Simulation summary

Calculations on the point defect As(Se) in orthorhombic Ga2SSe2 in Imm2 (on 1 of 18 sublattice sites) with r2SCAN+D3(BJ)+SOC (remark: doubtful: it includes the strain energy of another functional's geometry) yield a ΔE_sub of 1.84 eV.
Calculations on the (10-10) surface of LuPtSn in P-62m (19.1 Å film) with vdW-DF2 yield a work function φ of 4.02 eV.
With OFR2, we obtain for trigonal HgGeSe in P3m1 (remark: doubtful: it includes the strain energy of another functional's geometry) an enthalpy of formation of -0.08 eV atom⁻¹.
With r2SCAN, we obtain for rhombohedral Co3PdNi in R3m a DOS within ~0.4 eV of E_F of 0.959 states/eV per atom, a spin polarisation in the vicinity of the Fermi level of -69.66 %, an arithmetic mean of the Voigt and Reuss shear moduli of 91.59 GPa, a VRH Young's modulus of 239.3 GPa, an elastic tensor component C11 of 370.9 GPa and an elastic tensor component C12 of 142.4 GPa.